First-principles data

Compound & Space group & Case & Theory & Remark & Result \\
\hline
Zr$_3$N$_2$S & P6$_3$/mmc & carbon replacing sulfur, 1/6 substitution & LDA & - & DOS within ~0.4 eV of E$_F$ 0.364 states/eV per atom \\
Bi$_2$AuMg$_6$ & P-62m & neutral bismuth on the magnesium site (10-fold site), supercell size: 27 atoms, reference: pure elements & HSE06 & doubtful: it includes the strain energy of another functional's geometry & ΔE$_f$ 1.38 eV \\
ScFeAl5 & P4/mmm & - & rSCAN & doubtful: the average over energy may be far from the value at the Fermi level itself, and can even change the other way & DOS within ~0.4 eV of E$_F$ 0.413 states/eV per atom \\
nickelous oxide & R-3m & hafnium replacing nickel, 1/14 substitution & r2SCAN & doubtful: the moment doesn't fit the electron count, so bands are partly filled on this k-mesh & net spin magnetisation per cell 1.438 μ_B; max. atomic spin moment m$_s$ 1.530 μ_B \\